DFT results

With DFT (LDA), we obtain for CdSiBr6 (R-3) (remark: doubtful) a hole eff. mass (directional harmonic avg.) of 1.374 mₑ.
With DFT-PBEsol, we obtain for monoclinic MgHgZnSe<sub>3</sub> (Cm) a hole eff. mass (directional harmonic avg.) of 0.211 mₑ, a VRH shear modulus G of 17.82 GPa, a modulus of elasticity (Hill average) of 48.12 GPa, a ν<sub>H</sub> of 0.350 and a v<sub>L</sub> (polycrystal) of 3.685 km/s.